Calculated properties

Q: What does DD-PBE0 on HSE06 geometries give for Co on Ge's site in rutile GeO2 (P42/mnm) (charge -2, spin 3/2, about D2h symmetry, nucleus: Ge with 6 O at 1.81 to 1.93 Å, 3.43 Å from the atom with the most spin, mean of 4 alike)?
A: The CQ(⁷³Ge) is 34.2 MHz and the ∫(ρ↑ − ρ↓) dV over the atom's Voronoi cell is 0.002 electrons.

Task: estimate the DD-PBE0 on HSE06 geometries result for zirconium on the silicon site neighboring germanium on the silicon site (Zr_Si–Ge_Si) in low quartz (silicon dioxide) (charge -1, spin 1/2, about C1 symmetry, nucleus: Ge with 4 O at 1.80 to 1.95 Å, part of the defect and with the most spin) (remark: a lower, rearranged state exists).
Answer: CQ(⁷³Ge) 44.4 MHz and ∫(ρ↑ − ρ↓) dV over the atom's Voronoi cell 0.554 electrons

Task: estimate the PBEsol on HSE06 geometries result for Ge on Al's site next to Mg on Al's site in alpha-Al2O3 (R-3c) (charge -1, spin 1/2, about C3 symmetry, nucleus: Ge with 6 O at 2.02 to 2.04 Å, part of the defect and with the most spin) (remark: this charge is never the stable one).
Answer: CQ(⁷³Ge) 3.88 MHz and ∫(ρ↑ − ρ↓) dV over the atom's Voronoi cell 0.370 electrons

Q: What does DD-PBE0 on HSE06 geometries give for Ge on C's site next to a vacancy of C in C (Fd-3m) (charge +1, spin 1/2, about C2h symmetry, nucleus: Ge with 6 C at 2.02 to 2.04 Å, part of the defect, 2.02 Å from the atom with the most spin) (remark: the sign means little, as η is near 1)?
A: The CQ(⁷³Ge) is 16.9 MHz.